Simulation summary

molybdenum(VI) oxide (#129) / DFT-PBE (remark: doubtful) / GH: 54.09 GPa / Young's modulus (Voigt–Reuss–Hill average): 129.0 GPa / elastic modulus C11: 255.7 GPa / elastic modulus C12: 125.5 GPa / elastic modulus C13: 43.31 GPa / elastic modulus C33: 32.92 GPa
Si₂CGe (#160), B substituting for C (B_{C}), 1/7 substitution / rev-vdW-DF2 (remark: doubtful) / substitutional energy: -1.55 eV
lanthanum oxyselenide (#164) / HSE06+D3(BJ)-ATM / computed maximum bandgap in the neighbourhood of the Fermi energy: 3.402 eV / computed ε(lowest unoccupied) − ε(highest occupied): 3.402 eV
T2-MgAl2C2 (P-3m1), (10-11) surface, 7.9 Å film / PBEsol+D3 (remark: doubtful: it includes the strain energy of another functional's geometry) / surface energy: 1.89 J/m²
cotunnite-type stannous chloride, Al substituting for Sn (Al_{Sn}), dopant: Al, 25% / MS2 / total spin moment per cell: 1 μB / maximum local spin moment: 0.282 μB
PbSeO3 (P21/m), sheet, 1 layer / r2SCAN+rVV10 (remark: doubtful) / effective mass of electrons: 1.32 m0
TiVO₃ (#161), Hf substituting for Ti (Hf_{Ti}), 1/8 substitution / DFT-PBE / total spin moment per cell: 0.001 μB / maximum local spin moment: 1.864 μB
HfTaNbC3 (Imm2), (010) surface, 11.2 Å film / r2SCAN+D3(BJ) / surface energy: 2.14 J/m²
ScInN₂ (#59) / PW91 (remark: doubtful: it includes the strain energy of another functional's geometry) / formation energy: -0.81 eV per atom
La₃Te₂S (#139) / r2SCAN+D3(BJ)-ATM / atomic volume: 31.1 Å³ per atom
PtCuAl (Ima2), (010) surface, 13.1 Å film / SevenNet-0 (machine-learned potential) / surface energy: 1.11 J/m²
TaNbC₂ (#187), (112̄0) facet, t_film = 9.2 Å / DFT-PBEsol / vacuum work function: 4.00 eV